[HSE06] rhombohedral BiFeO3 [R3c] (remark: not the ground state): net magnetic moment μ = 1.00 Bohr magnetons per atom [measured: BiFeO3 (perovskite): saturation moment per atom 0.01 μB (in a saturating field, 5 K, weak ferromagnetism of canted antiferromagnet, epitaxial film, SQUID magnetometry)]
[PBE] TaTiCo4Al2 [P4/mmm], SL with (m, n) = (2, 2): density = 8.503 g/cm^3, average distance from each atom to its closest neighbor = 2.513 angstrom, lattice parameter a = 2.889 angstrom, unit cell dimension c = 24.27 angstrom, Ti–neighbour distance averaged over the 8 closest atoms = 2.497 angstrom, Ta–neighbour distance averaged over the 8 closest atoms = 2.671 angstrom